Simulation summary

1. α-Al2O3 (R-3c), Mo_Al, charge +1, spin 1, about C1 symmetry, nucleus: Mo with 6 O at 1.94 to 2.05 Å, part of the defect and with the most spin: PBEsol on HSE06 geometries (remark: transition-metal guests' couplings missed their lab check; the orbital term is left out, and may be large) ⁹⁵Mo Fermi-contact hyperfine constant 64.0 MHz, anisotropic ⁹⁵Mo hyperfine constant b (A∥ = a + 2b) -13.0 MHz
2. BH2 adsorbed on Ir(111) precovered with 1.9 acac per nm², 1.61 nm² cell, acac: acetylacetonate: RPBE//rev-vdW-DF2 (remark: the same calculation in rev-vdW-DF2 missed its lab check on clean surfaces; the clean surface's cell may differ in width) change in adsorption energy relative to the clean surface (positive = weaker binding) 0.17 eV